formula & symmetry & system & functional & remark & result \\
\hline
Br/Al(110) at a coverage of 8.9 atoms/nm² & - & recoil ejection of AlBr2 from the surface, 2.983 eV recoil of AlBr2 as a whole along the outward surface normal, 2 Al-Br bonds to the surface, Al 1.16 Å below the highest atom, 0.90 nm² cell, 0 K, single trajectory, departing fragment = kicked atoms plus any ligands still attached, minus any atoms that broke away & r²SCAN molecular dynamics & - & largest surface-ward force on the departing fragment 2.33 eV/Å; rise of the departing fragment at the maximum attractive force 1.13 Å \\
MoP & P-6m2, No. 187 & vacancy-assisted Mn migration, on the Mo sublattice, in a pair with one Mo vacancy & r2SCAN & - & q_Bader(Mn) at the transition state 0.75 e; μ(Mn) at the transition state 2.82 μB; V_rel (saddle point) 2.6 Å^3; shortest Mn–P separation in the transition-state geometry 2.32 Å; shortest Mn–Mo separation in the transition-state geometry 2.58 Å \\
near-interfacial V_O defect containing 2 added H atoms, a-ZrO2 on a-Al2O3 & - & at a depth of 0.1 Å in amorphous Al2O3 from interface 1 & r2SCAN & one site in one model; includes a wider rearrangement of the stack; a lower structure may be missing; the passivant doesn't stay bonded at the defect; not checked against measurements & Eb relative to 2 free H atoms (positive if bound), EF at the VBM of a-ZrO2 9.33 eV; EB (positive = exothermic binding) from 2 atomic H, midgap EF in a-ZrO2 5.34 eV \\
Ni(tmeda)Cl2 adsorbed on Al/Ni-terminated NiAl(110) precovered with 7.3 CH3 per nm² & - & 1.64 nm² cell, tmeda: tetramethylethylenediamine & optB88-vdW//rev-vdW-DF2 & the same calculation in rev-vdW-DF2 missed its lab check on clean surfaces & adsorption energy (negative values indicate binding) -1.29 eV; change in E_ads with respect to the pristine surface (positive = less strongly bound) 0.47 eV \\
CH2OH* → CHOH* + H* on the Al-terminated Ni2Al3(10-11) surface & - & - & harmonic transition-state theory on rev-vdW-DF2 & this method missed its lab check on barriers & 200 °C forward rate constant, log10(k/s⁻¹) -2.3; 300 °C forward rate constant, log10(k/s⁻¹) 0.5; 400 °C forward rate constant, log10(k/s⁻¹) 2.5; log10 of the site-normalized backward rate constant in s⁻¹ at unit coverages, 300 °C 3.2 \\
clean Ta(110) single-crystal surface & - & ordered monolayer of the thiol C6H5F9S (R-SH → RS* + ½ H2, R = 1H,1H,2H,2H-perfluorohexyl), coverage 3.72 molecules nm⁻², 2 per surface cell & r²SCAN+rVV10 on rev-vdW-DF2 geometries & not checked against measurements & average reaction energy per adsorbate (uncoated surface and gas as reference, negative = favourable) -3.63 eV; bare-substrate work function 5.01 eV \\
SiH3CH3(ads) → SiH2CH3(ads) + H(ads) on tetragonal WSi2(112) (Si termination, Si precoverage 14.5 nm⁻²) & - & cell cross-section 1.24 nm^2 & rev-vdW-DF2 & the surface itself rearranges; the layer rearranges into a lower form than its reference; the search may have missed a lower arrangement of the layer & length of the breaking Si-H bond in the transition state 1.70 Å; ν‡ (magnitude of the imaginary frequency, fixed slab) 188 cm-1; net Bader charge of the adsorbate at the transition state -0.22 e; zero-point energy correction to the forward activation energy -0.05 eV \\
alpha-Al2O3 & R-3c & Ge on Al's site next to a vacancy of O, net spin 1 μB at charge 0 and 0 μB at charge -1 & HSE06 & - & ΔQ (0/-1) 1.66 amu^½ Å; largest single-atom relaxation between charge states 0 and -1 0.17 Å \\
InP & F-43m & Si on P's site at the In core of the 90° Shockley partial, Burgers vector 1/6⟨112⟩, line along ⟨110⟩, glide plane (111), core structure: glide set, with the double-period reconstruction, one defect per 16.7 Å of line & r2SCAN & this method missed its lab check in Si; includes the potential of a charged line, which depends on the cell & defect–dislocation binding energy at EF = EV + 0.54 eV, positive for attraction 0.83 eV; defect–dislocation binding energy at EF = EV + 1.03 eV, positive for attraction 0.26 eV \\
GaInZnO4 & R3m, No. 160 & Ir on the Zn site, ordered approximant, net defect charge +3 e & PBEsol & its small supercell probably lowers the symmetry & on-site IFC of Ir (softest axis) 35.1 eV/Å²; on-site IFC of Ir (intermediate axis) 47.6 eV/Å²; largest eigenvalue of the on-site force-constant matrix of Ir 47.7 eV/Å² \\
β-Si3N4 & - & defect pair of Al on the Si site and Ti on the Si site, charge -1, atom: Ti with 4 N at 1.83 to 1.90 Å, part of the defect & r²SCAN ΔSCF & such values missed their lab check, which had only other elements & Ti 2p core-level binding energy shift relative to substitutional Ti on the Si site in charge state 0 -0.69 eV; initial-state term of ΔEB(Ti 2p) (reference: Ti on the Si site, defect charge 0) -0.76 eV; final-state component of the Ti 2p CLS (vs. Ti_Si with q = 0) 0.07 eV \\
a free-standing (101) film of 6 cation layers cut from tetragonal (P42/nmc) ZrO2 & - & indexed on a 3.6 × 3.6 × 5.2 Å cell, bare, doped with 1 N for O and 1 F for O per 45 Å² cell, dopants in the outermost cation layer & r²SCAN+rVV10 & not checked against measurements & average number of cations bonded to N 4; average N bond length 2.110 Å; average Bader charge of N -1.63 e; average number of cations bonded to F 1; average F bond length 2.190 Å; average Bader charge of F -0.82 e \\
β2(2×4) GaAs (001) slab with an otherwise bare surface & - & reaction Al(CH3)2* → AlCH3* + CH3* (decomposition of an adsorbed fragment; the group's CH3 moves to a surface Ga atom that is two bonds from its site, and its Al atom bonds to a surface As atom that is bonded to its site) at a threefold atom at the trench's edge and the dimer atom that it bears (Ga-CH3 and As-Al(CH3)2), periodic surface cell, 2.55 nm² & transition-state theory on r²SCAN+rVV10 & this method missed its lab check on barriers; the surface rearranged as it relaxed & log10 k (k in s⁻¹) at 400 °C 4.3; log10 k (k in s⁻¹) at 550 °C 5.8; log10 k (k in s⁻¹) at 700 °C 6.8 \\
O vacancy with added H and OH near the interface of SiO2 on the polar faces of 4H-SiC & - & 0.9 Å into the amorphous SiO2 from interface 1, the Si face (0001) of 4H-SiC against SiO2 & HSE06 & one site in one model; a lower structure may be missing; not checked against measurements & passivation reaction energy (negative if exothermic) exchanging atoms with H2 molecules and O2 molecules (Fermi level at mid-gap of 4H-SiC) -4.18 eV; passivation reaction energy (negative if exothermic) from H2O (Fermi level at mid-gap of 4H-SiC) -1.57 eV \\
amorphous InGaO_x (In/Ga = 1/2) & - & Ga atom (bonded to 5 O; 2.69 Å from the defect) at an O vacancy (charge +2; the missing O was bonded to 2 Ga; nearest metals Ga at 2.2 Å, Ga at 2.7 Å, Ga at 2.9 Å, In at 3.4 Å and In at 3.5 Å) & r2SCAN & not checked against measurements; a learned potential made the glass; without the cell's charged background, about 0.2 eV higher per unit of positive charge; with the core hole its sign may differ & ΔEB(Ga 1s, initial state) with respect to the pristine-film Ga average 0.07 eV; Ga 1s BE shift (initial state only, same atom, defective minus pristine) 0.16 eV \\
a single Ru adatom on Co(0001) with a quarter monolayer of I & - & - & transition-state theory on RPBE & not checked against measurements; the search for paths was incomplete; the added element's arrangement is assumed & single-path hopping rate in the most favorable direction at 25 °C 1.1e+06 s⁻¹; single-path hopping rate in the most favorable direction at 100 °C 2.2e+07 s⁻¹; single-path hopping rate in the most favorable direction at 250 °C 6.6e+08 s⁻¹; single-path hopping rate in the most favorable direction at 400 °C 4.4e+09 s⁻¹ \\